Computed values

compound; space group; lab value; theory; formation energy per atom [eV/atom]
cubic double perovskite Ba₂CaMoO₆; -; -; r2SCAN meta-GGA; -2.96
stannite-type Cu₂CdSiTe₄; -; -; r2SCAN+rVV10; -0.20
Fe3GaAl2; Pmmm; -; r2SCAN meta-GGA; -0.16
CePdPtGe₂; P4/nmm; -; r2SCAN meta-GGA; -0.95
Al₂VO₅; Cmcm; -; r2SCAN+U; -3.01
lizardite-1T (Mg₃Si₂O₅(OH)₄); -; Mg3Si2O5(OH)4 (serpentine): formation enthalpy -1018.8 kcal/mol (single crystal, 298 K); r2SCAN meta-GGA; -2.43
LiCrTiO4; Imma; -; HSE06 hybrid DFT; -2.73
ZrZn₂Sn; P4/mmm; -; r2SCAN meta-GGA; -0.35